At the PET-MAD (a learned potential) level, a (10-14) grain boundary in Ru with C in hole 2 and S for its tight atom shows a per-defect segregation energy of -1.15 eV, a grain boundary energy of 0.219 J/m2 and an excess free volume of 0.631 Å.

According to PET-MAD (a learned potential), a Σ19(331) grain boundary in Cu with substitutional P at the loose site (2-fold supercell) has a per-defect segregation energy of -0.421 eV, a grain boundary energy of 0.67 J/m2 and an excess free volume of 0.725 Å.